Computed values

BaPd₄F₁₂ (space group Im3̄m) by r2SCAN → Ba 5p orbital occupancy per atom 5.9, occupied Ba 5p band center relative to the Fermi level -10.72 eV, Pd 4d orbital occupancy per atom 8.1, occupied Pd 4d band center relative to the Fermi level -2.39 eV, F 2p orbital occupancy per atom 5.6, occupied F 2p band center relative to the Fermi level -4.11 eV
FeNi₁₄Ir (space group Amm2) by r2SCAN → Fe 3d orbital occupancy per atom 6.6, occupied Fe 3d band center relative to the Fermi level -3.58 eV, Ni 3d orbital occupancy per atom 8.8, occupied Ni 3d band center relative to the Fermi level -2.34 eV, Ir 5d orbital occupancy per atom 8.1, occupied Ir 5d band center relative to the Fermi level -3.73 eV
CuAl3Se5 (space group P1) by r2SCAN → Cu 3d orbital occupancy per atom 9.8, mean energy of the filled copper 3d states measured from the valence band edge -1.10 eV, Al 3p orbital occupancy per atom 1.6, Se 4p orbital occupancy per atom 4.6, mean energy of the filled selenium 4p states measured from the valence band edge -3.18 eV
Pt₃AuZn₈ (space group I4/mmm) by r2SCAN → Pt 5d orbital occupancy per atom 9.5, occupied Pt 5d band center relative to the Fermi level -3.41 eV, Au 5d orbital occupancy per atom 9.8, occupied Au 5d band center relative to the Fermi level -5.22 eV, Zn 3d orbital occupancy per atom 10, occupied Zn 3d band center relative to the Fermi level -7.30 eV
Ac₅Sn₂O₁₂ (space group C2/m) by r2SCAN → Sn 5p orbital occupancy per atom 0.9, occupied Sn 5p band center relative to the Fermi level -3.23 eV, O 2p orbital occupancy per atom 4.9, occupied O 2p band center relative to the Fermi level -1.37 eV
AuBr₂ (space group P1̄) by r2SCAN+rVV10 → Au 5d orbital occupancy per atom 9.4, mean energy of the filled gold 5d states measured from the valence band edge -3.30 eV, Br 4p orbital occupancy per atom 5.3, mean energy of the filled bromine 4p states measured from the valence band edge -2.47 eV
Ce₂PuSb₂N₂ (space group C2/m) by r2SCAN → N 2p orbital occupancy per atom 3.7, mean energy of the filled nitrogen 2p states measured from the valence band edge -2.93 eV
Sr₂IrPt₃Sb₄ (space group P4̄m2) by r2SCAN → Ir 5d orbital occupancy per atom 8.4, occupied Ir 5d band center relative to the Fermi level -2.45 eV, Pt 5d orbital occupancy per atom 9.2, occupied Pt 5d band center relative to the Fermi level -3.74 eV, Sb 5s orbital occupancy per atom 1.7, occupied Sb 5s band center relative to the Fermi level -10.12 eV